Computed values

When MgGeN2 (magnesium germanium nitride) [I-42d] is calculated with diffusion Monte Carlo on cohesion (with LDA's fixed nodes), the cohesive energy by diffusion Monte Carlo is 4.49 eV per atom. When CaMg2O8P2 [P-3] is calculated with diffusion Monte Carlo on cohesion (with LDA's fixed nodes), the cohesive energy by diffusion Monte Carlo is 5.61 eV per atom. When Sr2NCl [R-3m] is calculated with diffusion Monte Carlo on cohesion (with LDA's fixed nodes), the cohesive energy by diffusion Monte Carlo is 4.06 eV per atom. We ran diffusion Monte Carlo on cohesion (with LDA's fixed nodes) on CaAlSiN3 [Cc] and found that its cohesive energy by diffusion Monte Carlo is 5.613 eV per atom.